Simulation summary

Formula  Symmetry  System  Theory  Remark  E_ads(dissociated H2O, adjacent fragments, r2SCAN) [eV]
(110)-oriented cubic Li2RhBi surface  F-43m  -  DFT-r2SCAN  on (110), O next to Li, H to Rh  -1.67
(100)-oriented cubic Ni3PtN surface  Pm-3m  -  DFT-r2SCAN  on the NiPt side of (100), next to Ni and Pt  -0.80
(100)-oriented cubic Ti3NbN4 surface  Pm-3m  -  DFT-r2SCAN  on the TiN side of (100), O next to Ti, H to N  -0.67
TaW2Pd  P42/mmc  (112) surface  DFT-r2SCAN  on (112), O next to Ta, H to Pd and W  -2.42
(0001)-oriented rhombohedral Zr9N10 surface  R-3m  -  DFT-r2SCAN  on the second side of (0001), O next to Zr, H to N  -3.65
(103)-oriented orthorhombic HfNb2C2 surface  Immm  -  DFT-r2SCAN  on (103), next to Hf and Nb  -2.32
(100)-oriented triclinic Na2PdPtCuAg surface  P-1  -  DFT-r2SCAN  on (100), O next to Ag and Na, H to Ag and Pt  -0.61
(001)-oriented orthorhombic Mo3OsPt2 surface  Pmma  -  DFT-r2SCAN  on (001), next to Mo and Pt  -0.91
(0001)-oriented rhombohedral Hf2TiAu2C2 surface  R-3m  -  DFT-r2SCAN  on (0001), O next to Au, H to Au and Hf  0.64
hexagonal La2O3  P-3m1  (01-11) surface  DFT-r2SCAN  on (01−11), O next to La, H to O  -1.43
(100)-oriented monoclinic Sr4RhSn2O10 surface  P21/c  -  DFT-r2SCAN  on (100), O next to Sr, H to O  -1.16
MnCo2Sn3  Cmmm  (001) surface  DFT-r2SCAN  on the MnCo2Sn side of (001), next to Co and Mn  -1.21
(001)-oriented orthorhombic Ta4V3B4C4 surface  Immm  -  DFT-r2SCAN  on (001), O next to Ta, H to C  -0.24
(0001)-oriented rhombohedral TiV2Au2C2 surface  R-3m  -  DFT-r2SCAN  on (0001), O next to Au, H to Au and V  1.20
Mg3Ti4N2  P63/mmc  (0001) surface  DFT-r2SCAN  on (0001), next to Mg  -2.58
(001)-oriented tetragonal ordered W3Ge0.5Si0.5 surface  P4mm  -  DFT-r2SCAN  on the Si side of (001), next to Si  -1.80